{"formula": "the reaction N2H4* → NH2NH* + H* on Ru(0001) precovered with 1.9 (Cp) per nm²", "case": "1.59 nm² cell", "xc": "rev-vdW-DF2", "d(N–H) at the transition state for the bond being cleaved [angstrom]": 1.49, "transition-state imaginary-mode wavenumber with immobile slab atoms, sign dropped [cm-1]": 1092, "net charge on the adsorbate at the saddle point (Bader partitioning) [e]": -0.24, "ZPE(TS) − ZPE(reactant state) [eV]": -0.25}
{"formula": "amorphous InGaZnO4", "case": "O atom (bonded to 1 In, 1 Ga and 1 Zn; 3.55 Å from the defect) at an O vacancy holding two H (charge +2; as one H on metal and a hydroxyl; the missing O was bonded to 2 In and 1 Ga; nearest metals Ga at 1.8 Å, In at 2.1 Å, In at 3.0 Å, Ga at 3.7 Å and Ga at 3.7 Å)", "xc": "r2SCAN", "remark": "such values missed their lab check; a learned potential made the glass", "¹⁷O quadrupole coupling C_Q (eQV_zz/h) [MHz]": 5.78, "η (EFG)": 0.72}
{"formula": "HfO2(-111) (monoclinic, hydroxylated, 2.3 terminal OH nm⁻² + 2.3 bridging OH nm⁻²)", "case": "N atom (bonded to 3 C, and to Hf of the surface) of intact adsorbed NEt3, surface concentration Γ = 0.76 nm⁻²", "xc": "PBEsol ΔSCF on r2SCAN+rVV10 geometries", "remark": "its lab check passed, but had no case like this", "BE(N 1s) relative to E_vac of the surface prior to adsorption (single-line experimental calibration) [eV]": 404.68}
{"formula": "diamond cubic Si", "sg": "Fd-3m", "case": "Se on Si's site next to a vacancy of Si, charge +1, spin 1/2, about Cs symmetry, nucleus: Si with 4 Si at 2.34 to 2.38 Å, 5.92 Å from the atom with the most spin, mean of 2 alike", "xc": "HSE06", "Voronoi atomic spin population ρ [electrons]": 0.024, "integrated s spin density inside the atomic PAW sphere [electrons]": 0.002, "integrated p spin density inside the atomic PAW sphere [electrons]": 0.010}
{"formula": "amorphous SiO2 surface bearing 4.1 OH groups per nm²", "case": "reaction O-H* + Ru(dmbd)(CO)3 → O-Ru(CO)3(dmbd·H)* (Ru(dmbd)(CO)3 = tricarbonyl(2,3-dimethylbutadiene)ruthenium) at a full inhibitor layer of butylphosphonic acid (bound by BuPO3H2 + OH* → PC4H10O3* + H2O; 3.4 per nm²), simulation cell cross-section 1.45 nm²", "xc": "rev-vdW-DF2//r2SCAN+rVV10", "remark": "not checked against measurements; from a constrained structure, not a true saddle; one patch of a glass that a learned potential made; the slab has a lower form", "transition-state energy relative to the separated reactants [eV]": 4.94, "activation energy from the adsorbed state [eV]": 5.61}